According to MACE-MPA-0 (machine-learned potential), AgAl3In2Ti2 (Pmmm) has a mean atomic volume of 18 Å3/atom. At the GGA-PBEsol level, NbRhCuIn (F-43m) shows a modulus of rigidity (Hill average) of 32.69 GPa, an aggregate Young's modulus Y (VRH) of 92.63 GPa, an elastic stiffness coefficient c11 of 193.1 GPa, an elastic stiffness coefficient c12 of 181.8 GPa, an elastic stiffness coefficient c44 of 83.82 GPa and a Poisson's ratio (Voigt–Reuss–Hill average) of 0.417. At the HISS level, the (001) surface plane of MnSi2 (manganese disilicide) (I4/mmm) (slab thickness = 11.0 Å) shows a calculated band gap of 0.0 eV. According to DFT-LDA, a neutral Cd-on-Te antisite defect (next to 1 Cd and 3 Mg) in Cd3Mg2Se3Te2 (Cm) (30-atom simulation cell) (remark: doubtful: the moment doesn't fit the electron count, so bands are partly filled on this k-mesh) has a net magnetic moment of the simulation cell (spin only) of 1.146 Bohr magnetons and a maximum spin magnetic moment on a single atom of 0.101 Bohr magnetons.